According to transition-state theory on r2SCAN+rVV10, Mo(CO)6 adsorbed on a full inhibitor layer of N,N-dimethylaniline (bound by PhNMe2 → C8H10N* + ½ H2; 2.0 per nm²), less one molecule per cell, on bare W(110) (1.48 nm² cell) (remark: not checked against measurements; the adsorbed molecule has taken so much charge that it has all but reacted; with estimated vibrations) has a kB T² d ln k_des/dT for molecular desorption at 250 °C of 5.31 eV, a log10(A_des / s⁻¹) for molecular desorption at 250 °C of 19.5, a common logarithm of k_des in s⁻¹ for the molecularly adsorbed species leaving intact at 150 °C of -43.7, a common logarithm of k_des in s⁻¹ for the molecularly adsorbed species leaving intact at 250 °C of -31.6 and a common logarithm of k_des in s⁻¹ for the molecularly adsorbed species leaving intact at 350 °C of -23.4.

According to transition-state theory on ωB97M-V//r2SCAN+rVV10, tricarbonyl(1,3-cyclohexadiene)ruthenium adsorbed on a full inhibitor layer of butylphosphonic acid (bound by BuPO3H2 + OH* → PC4H10O3* + H2O; 0.7 per nm²) on methylated amorphous SiO2 with 2.8 × 10¹⁴ Si-CH3/cm² and 1.4 × 10¹⁴ OH/cm² (SiOCH model) (simulation cell cross-section 1.45 nm²) (remark: not checked against measurements; one patch of a glass that a learned potential made; the slab may have a lower form; with estimated vibrations) has a kB T² d ln k_des/dT for molecular desorption at 250 °C of 0.64 eV, a common logarithm of k_des in s⁻¹ for the molecularly adsorbed species leaving intact at 150 °C of 10.4, a common logarithm of k_des in s⁻¹ for the molecularly adsorbed species leaving intact at 250 °C of 11.9 and a common logarithm of k_des in s⁻¹ for the molecularly adsorbed species leaving intact at 350 °C of 12.9.

At the transition-state theory on HSE06-D3(BJ)//r2SCAN+rVV10 level, dicarbonyl(cyclopentadienyl)(ethyl)ruthenium adsorbed on a full inhibitor layer of acetylacetone (enol) (bound by Hacac + NH2* → C5H7O2* + NH3; 3.4 per nm²), less one molecule per cell, on amorphous Si3N4 with 4.3 NH2 and 4.3 NH per nm² (1.16 nm² cell) (remark: not checked against measurements; one patch of a glass that a learned potential made; the slab has a lower form; with estimated vibrations) shows a kB T² d ln k_des/dT for molecular desorption at 250 °C of 0.67 eV, a common logarithm of k_des in s⁻¹ for the molecularly adsorbed species leaving intact at 150 °C of 9.9, a common logarithm of k_des in s⁻¹ for the molecularly adsorbed species leaving intact at 250 °C of 11.5 and a common logarithm of k_des in s⁻¹ for the molecularly adsorbed species leaving intact at 350 °C of 12.5.